At the r2SCAN level, La(HSO4)3 (space group P63) shows an energy separation to the next conduction band of 0.00 eV, an effective mass of holes of 7.4 mₑ, a density of states effective mass of holes of 9.0 mₑ, a NV (300 K) of 6.8e+20 cm⁻³ and an energy separation ΔE to the next valence band of 0.00 eV.
At the r2SCAN level, rhombohedral TiN (space group R3m, rhombohedral) shows an unscreened plasma energy of the conduction electrons of 1.80 eV, a smallest principal Drude plasma energy ħω_p of 1.60 eV, a lowest plasmon energy ħω_pl of 13.23 eV, a LSPR quality factor −ε′/ε″ (λ = 633 nm) of 0.31, a solar absorptivity of the opaque material of 44 % and a light transmittance τv of a 10 nm layer of 34 %. As measured, TiN (Fm-3m) has a plasma energy of 7 eV.
At the r2SCAN level, tetragonal Ba4Sr3In (space group P4/mmm, tetragonal) shows a volume of 56 A^3/atom.
At the r2SCAN level, TaVGeC (space group P-6m2) shows a Re εr at 633 nm wavelength of 0.50 and an ε2 at 633 nm of 18.
At the r2SCAN+U shifted to the HSE06 gap level, trigonal RbFeOsO6 (space group P312, trigonal) shows a no(589 nm) of 2.95 and a real part of the refractive index for E ∥ c at 589 nm of 2.35.
At the r2SCAN level, NaAuS (space group Ccce) shows a mean Bader effective charge QB of Na of 0.86 e, a mean Bader effective charge QB of Au of -0.02 e and a mean Bader effective charge QB of S of -0.84 e.
At the r2SCAN level, tetragonal Pt4Cu3Zn (space group I4/mmm, tetragonal) shows a mean Bader effective charge QB of Pt of -0.47 e, a mean Bader effective charge QB of Cu of 0.40 e and a mean Bader effective charge QB of Zn of 0.70 e.
According to r2SCAN, orthorhombic Ca8InGa2 (space group Immm, orthorhombic) has an average volume of calcium atoms by Bader partitioning of 18.8 Å3, an average volume of indium atoms by Bader partitioning of 66.8 Å3 and an average volume of gallium atoms by Bader partitioning of 61.5 Å3.
According to r2SCAN, rhombohedral BaPdPt2In4 (space group R-3m, rhombohedral) has a R at λ = 450 nm of 35 %, a R at λ = 550 nm of 56 %, a R at λ = 633 nm of 68 % and a R at λ = 650 nm of 69 %.
At the r2SCAN level, monoclinic Hf2CuBi (space group P2_1/m, monoclinic) shows a D(EF) with spin-orbit interaction of 0.61 per eV per atom.
At the r2SCAN level, Zr3Fe (space group Immm) shows an enthalpy of formation of 0.0 eV atom⁻¹.
According to r2SCAN, tetragonal Y2MnGa8 (space group P4/mmm, tetragonal) has a slope of ln(magnetic moment) vs. ln(volume) of 1.09 and a bulk modulus B of 72.5 GPa.
According to r2SCAN, triclinic Na2HPO4·H2O (space group P-1, triclinic) has an electron band mass of 0.51 mₑ.
According to GW (G0W0 from r2SCAN), tetragonal Sr2MgGe2O7 (space group P-42_1m, tetragonal) has a computed E_gap of 6.7 eV.
According to r2SCAN, tetragonal Ba2Pd4AuGe3 (space group P-4m2, tetragonal) has a first-neighbor distance r(Pd–Ge) of 2.54 angstrom, a first-neighbor distance r(Pd–Au) of 2.71 angstrom and a first-neighbor distance r(Ba–Pd) of 3.39 angstrom.
According to r2SCAN with spin–orbit coupling, monoclinic Ba2SrUO6 (space group P2_1/c, monoclinic) has a spin-splitting energy ΔE (VB) of 0.00 meV, a valence-band spin-splitting coefficient α of 0.00 eV Å, a spin-orbit-induced spin splitting in the conduction band of 0.00 meV and a linear spin-splitting coefficient of the conduction band of 0.00 eV Å.